At the CCSD(T)//ωB97X-D3(BJ) level, the gas-phase ion-pair formation e⁻ + SnHEt → SnH⁻ + C2H5⁺ + e⁻ (remark: not checked against measurements) shows a thermochemical threshold energy at 0 K of 9.05 eV.

According to ωB97M-V//ωB97X-D3(BJ), the gas-phase dissociative ionization e⁻ + CH3CF3 → CH3CF2 + F⁺ + 2 e⁻ (parent molecule: 1,1,1-trifluoroethane) has a thermochemical threshold energy at 0 K of 22.90 eV.

At the CCSD(T)//ωB97X-D3(BJ) level, the gas-phase DI process e⁻ + InF3(CO) → 2e⁻ + InF3⁺ + CO (remark: not checked against measurements) shows a thermochemical threshold energy at 0 K of 13.73 eV.

According to B2GP-PLYP-D3(BJ)//ωB97X-D3(BJ), the gas-phase dissociative ionization e⁻ + Ga(allyl)Me → Ga(allyl)⁺ + CH3 + 2 e⁻ (remark: not checked against measurements) has a thermochemical threshold energy at 0 K of 8.40 eV.

According to PBE0-D3(BJ)//ωB97X-D3(BJ), the gas-phase dissociative electron attachment e⁻ + hmds → (CH3)2SiNSi(CH3)3⁻ + CH3 (parent molecule: bis(trimethylsilyl)aminyl radical) (remark: not checked against measurements) has a thermochemical threshold energy at 0 K of 1.12 eV.

At the PBE0-D3(BJ)//ωB97X-D3(BJ) level, the electron-induced ion-pair dissociation of gaseous Fe(C2H4)(CO)4 into C2H4⁺ and Fe(CO)4⁻ (remark: not checked against measurements; the double hybrid and the other functionals disagree) shows a thermochemical threshold energy at 0 K of 9.17 eV.

At the CCSD(T)//ωB97X-D3(BJ) level, the formation of the In(NH2)2⁺/NH2⁻ ion pair in electron collisions with free In(NH2)3 molecules (remark: not checked against measurements) shows a thermochemical threshold energy at 0 K of 9.06 eV.

At the r²SCAN-D4//ωB97X-D3(BJ) level, the gas-phase dissociative electron attachment e⁻ + WF3Cl2 → WF2Cl2⁻ + F (remark: not checked against measurements) shows a thermochemical threshold energy at 0 K of 2.72 eV.

At the r²SCAN-D4//ωB97X-D3(BJ) level, the gas-phase dissociative electron attachment e⁻ + MeCH=NH → HCNH⁻ + CH3 (parent molecule: ethanimine) (remark: not checked against measurements) shows a thermochemical threshold energy at 0 K of 3.32 eV.

At the B2GP-PLYP-D3(BJ)//ωB97X-D3(BJ) level, the gas-phase ion-pair formation e⁻ + SiHMe(OEt)2 → SiMe(OEt)2⁺ + H⁻ + e⁻ (remark: not checked against measurements) shows a thermochemical threshold energy at 0 K of 9.14 eV.

At the ωB97M-V//ωB97X-D3(BJ) level, the gas-phase dissociative electron attachment e⁻ + AlMe2(NHtBu) → AlMe2⁻ + NHtBu (remark: not checked against measurements) shows a thermochemical threshold energy at 0 K of 3.54 eV.

According to CCSD(T)//ωB97X-D3(BJ), the gas-phase dissociative ionization e⁻ + [AlMe2Cl]2 → AlMe2Cl⁺ + AlMe2Cl + 2 e⁻ (remark: not checked against measurements) has a thermochemical threshold energy at 0 K of 10.87 eV.

According to CCSD(T)//ωB97X-D3(BJ), the gas-phase DEA reaction NHF + e⁻ → NF + H⁻ (remark: not checked against measurements) has a thermochemical threshold energy at 0 K of 2.43 eV.

At the B2GP-PLYP-D3(BJ)//ωB97X-D3(BJ) level, the gas-phase ion-pair formation e⁻ + BCl3(OH2) → BCl3⁻ + H2O⁺ + e⁻ (remark: not checked against measurements) shows a thermochemical threshold energy at 0 K of 12.18 eV.

According to B2GP-PLYP-D3(BJ)//ωB97X-D3(BJ), the gas-phase ion-pair formation e⁻ + BH2(NEt2) → BH(NEt2)⁺ + H⁻ + e⁻ (remark: not checked against measurements) has a thermochemical threshold energy at 0 K of 9.94 eV.

According to PBE0-D3(BJ)//ωB97X-D3(BJ), dissociative electron capture by WF(NH2) in the gas phase giving WF + NH2⁻ (remark: not checked against measurements; a ground state's spin is unsure) has a thermochemical threshold energy at 0 K of 3.63 eV.

At the CCSD(T)//ωB97X-D3(BJ) level, the gas-phase electron-impact dissociative ionization SiH3F + e⁻ → H⁺ + SiH2F + 2e⁻ (remark: not checked against measurements) shows a thermochemical threshold energy at 0 K of 17.61 eV.

At the PBE0-D3(BJ)//ωB97X-D3(BJ) level, the gas-phase DEA reaction Ge(SiCl3)Cl3 + e⁻ → Ge(SiCl3)Cl2 + Cl⁻ (remark: not checked against measurements) shows a thermochemical threshold energy at 0 K of 0.25 eV.

According to ωB97M-V//ωB97X-D3(BJ), the gas-phase dissociative ionization e⁻ + InMe(AsH3) → In(AsH3)⁺ + CH3 + 2 e⁻ (remark: not checked against measurements) has a thermochemical threshold energy at 0 K of 7.56 eV.

According to r²SCAN-D4//ωB97X-D3(BJ), the gas-phase ion-pair formation e⁻ + TiCpBr2 → TiCpBr⁺ + Br⁻ + e⁻ (remark: not checked against measurements) has a thermochemical threshold energy at 0 K of 7.35 eV.

According to B2GP-PLYP-D3(BJ)//ωB97X-D3(BJ), the gas-phase dissociative electron attachment e⁻ + GeMeCl3 → GeMeCl2⁻ + Cl (remark: not checked against measurements) has a thermochemical threshold energy at 0 K of 1.17 eV.

According to r²SCAN-D4//ωB97X-D3(BJ), the gas-phase dissociative ionization e⁻ + WCl(OH) → W(OH)⁺ + Cl + 2 e⁻ (remark: not checked against measurements; a ground state's spin is unsure) has a thermochemical threshold energy at 0 K of 11.89 eV.

At the r²SCAN-D4//ωB97X-D3(BJ) level, the gas-phase ion-pair formation e⁻ + TeH(NHMe) → Te(NHMe)⁺ + H⁻ + e⁻ (remark: not checked against measurements; a ground state's spin is unsure) shows a thermochemical threshold energy at 0 K of 9.51 eV.

At the r²SCAN-D4//ωB97X-D3(BJ) level, the gas-phase dissociative electron attachment e⁻ + CuCp(OH) → CuCp + OH⁻ (remark: not checked against measurements; the double hybrid and the other functionals disagree) shows a thermochemical threshold energy at 0 K of 1.81 eV.

At the ωB97M-V//ωB97X-D3(BJ) level, the gas-phase dissociative electron attachment e⁻ + CuCl(NCMe) → Cu(NCMe)⁻ (as loosely held pieces) + Cl (NCMe: acetonitrile) (remark: not checked against measurements) shows a thermochemical threshold energy at 0 K of 3.93 eV.

At the ωB97M-V//ωB97X-D3(BJ) level, Cl⁻ formation from gaseous MoO2Cl(NH2) by electron-induced ion-pair dissociation, leaving MoO2(NH2)⁺ (remark: not checked against measurements) shows a thermochemical threshold energy at 0 K of 9.22 eV.

According to ωB97M-V//ωB97X-D3(BJ), the gas-phase DI process e⁻ + ReO3(NH2) → 2e⁻ + ReO3⁺ + NH2 (remark: not checked against measurements) has a thermochemical threshold energy at 0 K of 14.69 eV.

At the B2GP-PLYP-D3(BJ)//ωB97X-D3(BJ) level, the gas-phase dissociative electron attachment e⁻ + MoCp2Me2 → MoCp2Me⁻ + CH3 (remark: not checked against measurements) shows a thermochemical threshold energy at 0 K of 1.12 eV.

According to B2GP-PLYP-D3(BJ)//ωB97X-D3(BJ), the gas-phase dissociative electron attachment e⁻ + TiCl2(OEt) → TiCl2 + OEt⁻ (remark: not checked against measurements) has a thermochemical threshold energy at 0 K of 3.02 eV.

At the B2GP-PLYP-D3(BJ)//ωB97X-D3(BJ) level, the gas-phase dissociative ionization e⁻ + BH2(vinyl) → BH(vinyl)⁺ + H + 2 e⁻ (remark: not checked against measurements) shows a thermochemical threshold energy at 0 K of 11.24 eV.

At the r²SCAN-D4//ωB97X-D3(BJ) level, electron-impact ion-pair formation from gas-phase Ir(NH3) giving NH3⁺ + Ir⁻ (remark: not checked against measurements) shows a thermochemical threshold energy at 0 K of 9.37 eV.

According to ωB97M-V//ωB97X-D3(BJ), the CFI⁺ + F + 2e⁻ channel in electron ionization of gaseous CF2I (remark: not checked against measurements) has a thermochemical threshold energy at 0 K of 13.47 eV.